Decohesion between adjacent (101̄1) planes in Ru [P6₃/mmc, no. 194] (cut across the 1.71 Å interlayer gap) was studied in DFT-r2SCAN (remark: not checked against measurements), where its ideal work of separation to form two surfaces relaxed with (1×1) periodicity equals 6.33 J/m², its ideal work of separation W_sep to create two unrelaxed surfaces equals 6.58 J/m², its theoretical cohesive strength for rigid-block separation equals 45.8 GPa, its critical opening δc at peak cohesive stress equals 0.52 Å and its rigid separation energy per cut bond equals 0.77 eV.
A surface Si atom (bonded to 3 O, and to C of the adsorbate; 1.4 Å below the adsorbate-free surface's top heavy atom) beside reacted CF2 (inserted into a surface Si-O bond) on a-SiO₂ (4.1 OH/nm²) (0.69 nm⁻² coverage) was studied in r2SCAN ΔSCF on r2SCAN+rVV10 geometries (remark: its lab check passed, but had no case like this; one small patch, and a learned potential made the glass; the surface is metastable, as it has a lower form; other products may be lower), where its Si 2p3/2 core ionization energy (relative to the vacuum level of the surface with no adsorbate, calibrated using one experimental peak) equals 108.31 eV, its Si 2p3/2 core-level shift with respect to the substrate line equals -0.55 eV, its Si 2p3/2 core-level shift excluding final-state screening, relative to the same line of the substrate equals -0.58 eV and its core-hole screening contribution to the Si 2p3/2 BE shift relative to the substrate signal equals 0.03 eV.
A Zn atom (neighbours O at 1.98, 2.01 and 2.02 Å; H at 1.69 Å; nearest metal Zn at 2.79 Å; 1.68 Å from the defect) at an O vacancy holding one H (charge -1; as H on metal; the missing O was bonded to 4 Zn; nearest metals Zn at 1.8 Å, Zn at 1.9 Å, Zn at 2.1 Å, Zn at 2.7 Å and Zn at 3.1 Å) in amorphous In-Zn-O with In:Zn = 1:5 was studied in LAK on r2SCAN geometries (remark: such values missed their lab check; a learned potential made the glass; it may ionize in a larger cell; metals trap two of the electrons, and in HSE06 such forms are almost never as stable as charge +1), where its ⁶⁷Zn quadrupole coupling constant (C_Q) equals 14.0 MHz and its η (EFG) equals 0.38.
the gas-phase reaction Mo(PhEt)(CO)3 → Mo(PhEt)(CO)2 + CO (PhEt: ethylbenzene) was studied in a collision-limit estimate on r2SCAN-D4//PBE0-D3(BJ) (remark: not checked against measurements), where its log10 of an upper bound on the high-pressure rate constant in s⁻¹ at 200 °C equals -8.7, its log10 of an upper bound on the high-pressure rate constant in s⁻¹ at 300 °C equals -4.0 and its log10 of an upper bound on the high-pressure rate constant in s⁻¹ at 400 °C equals -0.8.
GaMe3 adsorbed on bare Co(0001) (coverage 1.19 per nm², intact) was studied in vdW-DF2 (remark: the same calculation in r2SCAN+rVV10 missed its lab check; at best metastable, as a reacted form is lower in r2SCAN+rVV10), where its electronic adsorption energy ΔE_ads, exothermic negative equals -0.47 eV.
ZrCp(NMe2)3 adsorbed on hydroxylated hexagonal La2O3(0001), with 10.0 OH per nm² (coverage 0.83 per nm², intact) was studied in HSE06-D3//r2SCAN+rVV10 (remark: not checked against measurements; one of several forms of this termination; the surface is metastable, as it has a lower form), where its electronic adsorption energy ΔE_ads, exothermic negative equals -1.56 eV.
Within r2SCAN on r2SCAN+rVV10 geometries, 2H-WS₂ (P63/mmc) containing 2.3×10²¹ cm⁻³ substitutional Nb_W defects (12.5% of W sites) (layered bulk, periodic dopants (q = 0), undoped r2SCAN+rVV10 cell, w/o SOC) (remark: the same calculation in HSE06 missed its lab check) is found to have a calculated bandgap shift upon doping, measured between the host-like band edges of -0.119 eV.
Within r2SCAN with half a core hole, an O atom (neighbours Ga at 1.88 Å (which has 4 O), In at 2.06 Å (4 O), In at 2.07 Å (5 O)) in amorphous indium gallium zinc oxide with an atomic ratio of In:Ga:Zn = 10:1:1 (defect-free, melt-quenched sample 4, broadened by 1 eV, energy scale aligned to the experimental peak of ZnO) (remark: not checked against measurements; a learned potential made the glass) is found to have a peak absorption cross section at the oxygen K edge (1st peak out of 3) of 1.12 Mb, a σ_abs at O K-edge peak 2 of 3 of 0.69 Mb and a maximum cross-section of the 3rd of 3 peaks in the O K-edge absorption spectrum of 0.40 Mb.